{"compound": "Li7Fe2O2Cl9", "space_group": "Immm", "method": "r²SCAN", "formation energy [eV/atom]": -1.86}
{"compound": "iron aluminum fluoride FeAlF5", "space_group": "Immm", "method": "r2SCAN+U", "density [g/cm³]": 3.57, "energy above competing phases [meV/atom]": 15}
{"compound": "K2Ce(PO4)2", "space_group": "I41/amd", "method": "r²SCAN", "magnetic moment [μB/atom]": 0.00}
{"compound": "barium platinum hydride Ba2Pt3H12", "space_group": "I4/mmm", "method": "r²SCAN", "formation energy [eV/atom]": -0.30}
{"compound": "Li3Ga(BO3)2", "space_group": "P-1", "method": "r²SCAN", "density [g/cm³]": 2.97, "energy above competing phases [meV/atom]": 14, "cohesive energy [eV/atom]": 5.52}
{"compound": "hafnium tantalum arsenide HfTaAs", "space_group": "Pnma", "method": "r²SCAN", "bulk modulus [GPa]": 180}
{"compound": "thallium copper oxide TlCuO2", "space_group": "Cmcm", "method": "r²SCAN", "density [g/cm³]": 7.35, "energy above competing phases [meV/atom]": 86, "cohesive energy [eV/atom]": 3.58}
{"compound": "USc2Zr2Pt5", "space_group": "Cmcm", "system": "no spin", "method": "r²SCAN", "formation energy [eV/atom]": -1.09}
{"compound": "rutile CoF2", "method": "r2SCAN+U", "lead of parallel spins with both orders on one structure [meV per magnetic atom]": -12.3, "change of the lead of parallel spins for each 1% more volume [meV per magnetic atom]": 0.28, "excess volume of parallel spins over the opposed order [%]": 0.11, "size of the moments with parallel spins over that in the opposed order": 1.00}
{"compound": "CdSbO2F", "space_group": "P4/nmm", "method": "r²SCAN", "magnetic moment [μB/atom]": 0.00}
{"compound": "silver vanadium fluoride Ag6V2F9", "space_group": "C2/c", "method": "r²SCAN", "remark": "the magnetic order is undecided", "largest atomic moment [μB]": 1.32, "magnetisation [T]": 0.17, "size of the spin polarisation at Fermi level [%]": 78, "lead of parallel spins over the best other order [meV per magnetic atom]": 1}
{"compound": "EuSiH2", "space_group": "Pnma", "method": "r²SCAN", "density [g/cm³]": 5.48, "energy above competing phases [meV/atom]": 33, "cohesive energy [eV/atom]": 3.36, "states at Fermi level [per eV per atom]": 0.13}